{"compound": "tantalum vanadium oxide (TaVO5)", "space_group": "P21/c, monoclinic", "method": "r2SCAN+U+rVV10", "volumetric mass density [g/cm^3]": 4.67, "E_hull (compound itself excluded from the hull) [meV/atom]": -12}
{"compound": "scandium tantalum lead boride (Sc3Ta2Pb2B8)", "space_group": "Immm, orthorhombic", "method": "r²SCAN", "volumetric mass density [g/cm^3]": 8.50, "E_hull (compound itself excluded from the hull) [meV/atom]": 88, "E_coh [eV/atom]": 6.28, "electronic density of states at the Fermi level N(E_F) [per eV per atom]": 0.26}
{"compound": "magnesium zirconium tin selenide (Mg2ZrSn2Se8)", "space_group": "P212121, orthorhombic", "method": "r²SCAN", "volumetric mass density [g/cm^3]": 4.90, "E_hull (compound itself excluded from the hull) [meV/atom]": 51, "E_coh [eV/atom]": 3.72}
{"compound": "actinium tungsten molybdenum nitride (AcW4Mo2N9)", "space_group": "Cmcm, orthorhombic", "method": "r²SCAN", "volumetric mass density [g/cm^3]": 10.70, "E_hull (compound itself excluded from the hull) [meV/atom]": -34, "E_coh [eV/atom]": 6.40, "electronic density of states at the Fermi level N(E_F) [per eV per atom]": 0.12}
{"compound": "iron(III) molybdate (Fe2Mo3O12)", "space_group": "R-3, rhombohedral", "method": "r2SCAN+U", "volumetric mass density [g/cm^3]": 3.38, "E_hull (compound itself excluded from the hull) [meV/atom]": -11}
{"compound": "Zr2O3Te", "space_group": "P21/c, monoclinic", "method": "r2SCAN+rVV10", "volumetric mass density [g/cm^3]": 6.26, "E_hull (compound itself excluded from the hull) [meV/atom]": 28, "E_coh [eV/atom]": 6.92}
{"compound": "In2Se5", "space_group": "Cc", "method": "r2SCAN+rVV10", "volumetric mass density [g/cm^3]": 5.35, "E_hull (compound itself excluded from the hull) [meV/atom]": 19, "E_coh [eV/atom]": 3.15}
{"compound": "Zr8GeSi7", "space_group": "Pm, monoclinic", "method": "r²SCAN", "volumetric mass density [g/cm^3]": 5.83, "E_hull (compound itself excluded from the hull) [meV/atom]": 3, "E_coh [eV/atom]": 6.09, "electronic density of states at the Fermi level N(E_F) [per eV per atom]": 0.20}
{"compound": "NdNiO3", "space_group": "Pnma", "method": "r²SCAN", "volumetric mass density [g/cm^3]": 7.55, "E_hull (compound itself excluded from the hull) [meV/atom]": -69, "electronic density of states at the Fermi level N(E_F) [per eV per atom]": 0.11}
{"compound": "GeNb4Se8", "space_group": "R3m, rhombohedral", "method": "r2SCAN+rVV10", "volumetric mass density [g/cm^3]": 6.19, "E_hull (compound itself excluded from the hull) [meV/atom]": 18, "E_coh [eV/atom]": 4.97, "electronic density of states at the Fermi level N(E_F) [per eV per atom]": 0.32}
{"compound": "calcium rhodium arsenide (CaRhAs)", "space_group": "Pnma, orthorhombic", "method": "r²SCAN", "volumetric mass density [g/cm^3]": 6.45, "E_hull (compound itself excluded from the hull) [meV/atom]": 27, "E_coh [eV/atom]": 4.44, "electronic density of states at the Fermi level N(E_F) [per eV per atom]": 0.44}
{"compound": "Ag2SrSiSe4", "space_group": "I222, orthorhombic", "method": "r2SCAN+rVV10", "volumetric mass density [g/cm^3]": 5.47, "E_hull (compound itself excluded from the hull) [meV/atom]": -2, "E_coh [eV/atom]": 3.85}